DFT results

1. mono-H-terminated Si(111), one H per top-layer Si, etch step (*Si)3SiBr + Br(g) → (*Si)2SiBr2 + *Si• (Br• breaking the Si-Si back bond), 1.15 nm² surface cell: RPBE//r2SCAN+rVV10 (remark: not checked against measurements; its electronic state is in doubt; without the halogen atom's spin-orbit coupling) reaction energy (from the separated reactants to the product) 0.08 eV
2. CrB-type YSi [Cmcm], r2SCAN structure, axes c < a < b: DFT-PBEsol ballistic conductance per area (across the (111) plane) 0.527 ×10¹⁵ S/m²
3. SiCl3F adsorbed on Si-terminated PtSi(011) (axes b < a < c): rev-vdW-DF2 (remark: this method missed its lab check on binding energies) harmonic free energy of adsorption at 10 Pa (200 °C) 0.83 eV, harmonic free energy of adsorption at 10 Pa (300 °C) 1.07 eV, harmonic free energy of adsorption at 10 Pa (400 °C) 1.30 eV
4. aqueous [Al(C2O4)3]³⁻, octahedral, singlet, ligand bound by 6 carboxyl O; ligand, in any protonation state: oxalate: B3LYP-D4/C-PCM with no outer waters zero-point energy 215.1 kJ/mol, coordination number of Al 6
5. gas-phase dissociative electron attachment e⁻ + ZrCl3(OEt) → ZrCl3⁻ + OEt: ωB97M-V//ωB97X-D3(BJ) (remark: not checked against measurements; a ground state's spin is unsure; a structure keeps a stray imaginary mode) thermochemical threshold energy at 0 K 3.52 eV
6. gas-phase ion-pair formation e⁻ + SiMe3(NEtMe) → SiMe3⁻ + NEtMe⁺ (rearranged) + e⁻: B2GP-PLYP-D3(BJ)//ωB97X-D3(BJ) (remark: not checked against measurements) thermochemical threshold energy at 0 K 8.41 eV
7. amorphous-phase Ga2O3, O atom (bonded to 3 Ga; 3.97 Å from the defect) at an O vacancy holding two H (charge 0; as two H on metals; the missing O was bonded to 3 Ga; nearest metals Ga at 1.7 Å, Ga at 1.9 Å, Ga at 2.1 Å, Ga at 2.9 Å and Ga at 3.2 Å): HSE06 on r2SCAN geometries (remark: such values missed their lab check; a learned potential made the glass) quadrupole coupling C_Q of ¹⁷O 6.20 MHz
8. PtSbS [P213], r2SCAN structure: DFT-PBEsol ballistic conductance per area (across the (001) plane) 0.302 ×10¹⁵ S/m², ballistic conductance per area (across the (110) plane) 0.301 ×10¹⁵ S/m², ballistic conductance per area (across the (111) plane) 0.309 ×10¹⁵ S/m²
9. amorphous In-Zn-O with In:Zn = 2:1, In atom (neighbours O at 2.12, 2.15, 2.16, 2.18 and 2.25 Å; H at 2.12 Å; nearest metal In at 3.19 Å; 2.12 Å from the defect) at interstitial H (charge 0; as H on metal; nearest metals Zn at 1.7 Å, In at 2.1 Å, Zn at 3.0 Å, Zn at 3.3 Å and In at 3.4 Å): LAK on r2SCAN geometries (remark: a learned potential made the glass; the structure isn't a minimum in HSE06; the isotropic part lacks core polarization; this form is never the stable one in HSE06) isotropic ¹¹⁵In hyperfine coupling -208 MHz, principal ¹¹⁵In hyperfine value (smallest in size) -181 MHz, principal ¹¹⁵In hyperfine value (middle in size) -218 MHz, principal ¹¹⁵In hyperfine value (largest in size) -224 MHz
10. dissociation of adsorbed CH3NH into adsorbed CH2NH and H on Mo(111): r2SCAN+rVV10//rev-vdW-DF2 (remark: the same calculation in rev-vdW-DF2 missed its lab check) activation barrier from the adsorbed reactant 0.69 eV
11. Al(111) substrate with a pseudomorphic Co coating: r2SCAN+rVV10 (remark: this method missed its lab check on wetting) binding energy per atom of the first monolayer against free atoms (positive if bound) 4.22 eV, energy per atom to bury the first monolayer under the substrate's top layer -0.97 eV
12. amorphous multicomponent oxide with In, Ga and Zn cations in a mole ratio of 1:3:2, O atom (neighbours Ga at 1.86 Å (which has 4 O), Zn at 2.09 Å (4 O), In at 2.13 Å (5 O), In at 2.39 Å (6 O)), non-defective cell, melt-quench realization 2, spectrum broadened by 1 eV, photon energies calibrated using the experimental ZnO peak: r2SCAN with a full core hole (remark: such values missed their lab check; a learned potential made the glass) onset of the O K-edge absorption (where the cross-section reaches 0.25 Mb) 532.25 eV, centroid of the O K-edge absorption (over 528 to 548 eV) 538.43 eV, peak energy of the O K-edge absorption (1st of 2 peaks) 534.2 eV, peak energy of the O K-edge absorption (2nd of 2 peaks) 536.2 eV
13. abstraction reaction AlH(CH3)2 + OH → Al(CH3)2 + H2O in the gas phase: transition-state theory with Eckart tunneling on PBE0-D3(BJ)//ωB97X-D3(BJ) (remark: in ωB97M-V at 300 °C it's limited by collisions, so only an upper bound; overstated, as the saddle lies below the reactants) log10 of the rate constant in cm³ molecule⁻¹ s⁻¹ (100 °C, high-pressure limit) -9.2, log10 of the rate constant in cm³ molecule⁻¹ s⁻¹ (200 °C, high-pressure limit) -9.2, log10 of the rate constant in cm³ molecule⁻¹ s⁻¹ (300 °C, high-pressure limit) -9.1, log10 of the rate constant in cm³ molecule⁻¹ s⁻¹ (400 °C, high-pressure limit) -9.1
14. monoclinic HfO2 [P21/c], chromium atom occupying a hafnium lattice site, charge +2, spin 1, about C1 symmetry, nucleus: O with 1 Cr at 1.76 Å and 2 Hf at 2.16 to 2.19 Å, 1.76 Å from the atom with the most spin: PBEsol on HSE06 geometries (remark: a lower, rearranged state exists; not a gapped ground state in this method) isotropic ¹⁷O hyperfine coupling a 1.12 MHz, axial ¹⁷O hyperfine coupling b (A∥ = a + 2b) -6.16 MHz, quadrupole coupling eQVzz/h of ¹⁷O -2.60 MHz, net spin on the atom (in its Voronoi cell) 0.058 electrons
15. ordered Sc0.125Al0.875N [Cm], ruthenium in an interstitial position, ordered phase of the alloy: DD-RSH-CAM (remark: a lower state may be missing; not converged with the cell's size; less sure for a partly filled d or f shell; this method missed its lab check) transition level above valence band (0/-1) 4.30 eV, transition level below conduction band (0/-1) 1.71 eV, transition level above valence band (-1/-2) 5.17 eV, transition level below conduction band (-1/-2) 0.85 eV
16. formation of Nb(O)(OH)3 and Nb(O)(OH)2(OOH) from H2O2 and Nb(O)(OH)2(ONb(O)(OH)2) in an aqueous medium, 1 M in pure H2O, no dissociation, no explicit solvent waters: r2SCAN-D4/SMD//B3LYP-D4 (remark: checked against only a few measurements) Gibbs energy of reaction at 25 °C 11.1 kJ/mol